First-principles data

Formula & Symmetry & Method & Bader partial charge averaged over Mg sites [e] & Bader partial charge averaged over Pd sites [e] & Bader partial charge averaged over Zn sites [e] \\
\hline
MgPdZn4 & F-43m & r2SCAN & 1.62 & -0.87 & -0.19 \\